Computed values

compound	symmetry	case	theory	result
rhombohedral MgSe<sub>3</sub>Ti	R-3	on the lattice of MgSiSe3	PBEsol+DMFT	calculated energy gap 0.53 eV
rhombohedral As<sub>3</sub>Rh<sub>4</sub>SbSe<sub>4</sub>	R3	-	optB86b-vdW	electron band mass 0.46 m₀
Nb4GeSn3	P-43m	-	PBEsol	volume per atom 28.6 Å^3/atom
ScZrP2	P4/mmm	-	BEEF-vdW	elastic Debye temperature θ<sub>D</sub> 509.7 K